With DD-RSH-CAM, we obtain for an O vacancy defect in Cd1 N3 O6 Tl1 (R3, rhombohedral) (9b (0.11, 0.38, 0.43)) a transition level above valence band (+2/+1) of 0.18 eV, a transition level below conduction band (+2/+1) of 5.74 eV, a transition level above valence band (+1/0) of 2.78 eV, a transition level below conduction band (+1/0) of 3.15 eV, a transition level above valence band (0/-1) of 4.67 eV and a transition level below conduction band (0/-1) of 1.25 eV.